Compound & Space group & Case & Functional & Result \\
\hline
Sc2 Sn1 Zn2 & - & (100)-oriented film, about 10 Å thick (on the ordered crystal's own axes), with Hf for the outermost Sc & PBEsol & ⟨d_NN⟩ 2.654 angstrom; out-of-plane distance between the outermost atoms 9.024 angstrom; substituent–host NN distance in the slab 2.732 angstrom \\
Mo1 Te8 Ti1 W2 & P1, #1 & neutral W vacancy, 24-atom cell & SOGGA & DOS near E_F (about ±0.4 eV) 0.717 states/eV per atom \\
F3 K1 Li2 & I4/mmm, #139 & (100) surface, 5.6 Å film & PET-MAD-S 1.6 (machine-learned potential) & surface energy per unit area 0.53 J m-2 \\
Cl6 Li1 Ti1 Tl2 & R-3, #148 & (10-10) surface, 4.0 Å film & r²SCAN+rVV10 & electron affinity 3.74 eV \\